Computed values

DFT-r2SCAN gives Ga4Al3InAs4Sb4 (Cm) an energy of mixing from GaAlAsSb and GaInAsSb in the P2/m structure of 0.950 meV/atom.